| formula | functional | remark | log10 of the high-pressure rate constant in s⁻¹ (200 °C) | log10 of the high-pressure rate constant in s⁻¹ (300 °C) | log10 of the high-pressure rate constant in s⁻¹ (400 °C) |
|---|---|---|---|---|---|
| gas-phase reaction InH2(SiH3) → InH + SiH4 | transition-state theory on PBE0-D3(BJ) | not checked against measurements | -2.7 | -0.1 | 1.8 |